Computed values

[ωB97M-V/SMD//B3LYP-D4] the aqueous cleavage of the Si-O bond of Si(OH)3-OH by water (helped by HF), 3 further explicit waters, etchant at 1 mol/L, associative path (remark: this method missed its lab check): electronic energy of the reactant complex relative to the separated reactants = -45.2 kJ/mol, electronic energy of the first transition state relative to the separated reactants (Si-O forms) = -5.0 kJ/mol, electronic energy of the first intermediate relative to the separated reactants (adduct) = -9.2 kJ/mol, electronic energy of the second transition state relative to the separated reactants (H transfer) = 10.6 kJ/mol, electronic energy of the second intermediate relative to the separated reactants (adduct) = 9.9 kJ/mol, electronic energy of the third transition state relative to the separated reactants (H transfer) = 9.5 kJ/mol
[PBEsol on r²SCAN geometries] Ta₄N₅ [I4/m, No. 87], rhenium substitutional on tantalum (Re_Ta) (remark: not checked against measurements): solution energy (against bulk Re and bulk Ta) = 3.41 eV
[r²SCAN on HSE06 geometries] α-Al2O3 [R-3c], Cd on Al's site, charge +1, spin 1, about C3 symmetry, nucleus: O with 3 Al at 1.84 to 1.96 Å and 1 Cd at 2.04 Å, 2.8 Å from the atom with the most spin, mean of 3 alike: quadrupole coupling eQVzz/h of ¹⁷O = -4.49 MHz, net spin on the atom (in its Voronoi cell) = 0.215 electrons
[r²SCAN] Ga-Zn-O in the amorphous phase (Ga:Zn at. ratio 1:2), O atom (bonded to 1 Ga and 3 Zn at 1.88 to 2.22 Å), quenched sample no. 6, free of defects (remark: such values missed their lab check; a learned potential made the glass): quadrupole coupling C_Q of ¹⁷O = -2.64 MHz, field-gradient asymmetry η = 0.81
[r²SCAN+rVV10] a Se vacancy with added F near the interface of amorphous Al2O3 on monolayer WSe2, 1.6 Å into the monolayer WSe2 from interface 1 (remark: one site in one model; one charge is only metastable; the same calculation in HSE06 missed its lab check): transition level above valence band of monolayer WSe2 (-2/-3) = 1.82 eV
[r²SCAN] In-Ga-O in the amorphous phase (In:Ga at. ratio 1:5), O atom (bonded to 3 Ga at 1.90 to 2.00 Å), quenched sample no. 4, free of defects (remark: such values missed their lab check; a learned potential made the glass): quadrupole coupling C_Q of ¹⁷O = 3.53 MHz, field-gradient asymmetry η = 0.04
[r²SCAN ΔSCF on r²SCAN+rVV10 geometries] clean m-ZrO₂(1̄11), Ta atom (bonded to 5 Cl, and to O of the surface) of intact adsorbed TaCl5, coverage 0.75 × 10¹⁴ cm⁻² (remark: its lab check passed, but had no case like this; its calibration, in a metal, may not carry over; less sure for a transition metal in a compound): core-level Ta 4f7/2 binding energy (from the vacuum level of the adsorbate-free surface, calibrated to one measured line) = 31.94 eV
[r²SCAN+rVV10] zinc blende AlN co-doped with 25% Ca and 25% Sn on the cation sites, cell and ions relaxed to zero stress, single Al₂₄Ca₁₂Sn₁₂N₄₈ SQS cell (remark: not checked against measurements): lattice constant a = 4.717 Å